Formula  Case  Theory  Remark  Quadrupole coupling C_Q of ⁶⁷Zn [MHz]
low-density a-InGaZnO4 (ρ = 4.75 g/cm³)  Zn atom (bonded to 4 O at 1.91 to 2.01 Å), quenched structure 7, no defects  HSE06 on r2SCAN geometries  such values missed their lab check; a learned potential made the glass  16.3